r2SCAN predicts that Ca2Pd2InSn3 (Cm) has a heat of formation of -0.70 eV atom⁻¹. r2SCAN predicts that zinc metasilicate (ZnSiO3) (Amm2) has a heat of formation of -2.33 eV atom⁻¹. When ZnSiO3 (phase not stated) is measured, the formation enthalpy is -1260 kJ/mol, or -2.612 eV/atom (298 K). r2SCAN gives La2CrCu3P4 (P-4m2) a heat of formation of -0.79 eV atom⁻¹. HSE06 predicts that CsBiS2 (R3m) has a heat of formation of -0.76 eV atom⁻¹.